DFT results

Task: estimate the DFT (LDA) result for the RuScTa2 (0 1 0) surface (Immm) (4.5 Å film).
Answer: E_vac − E_F 3.7 eV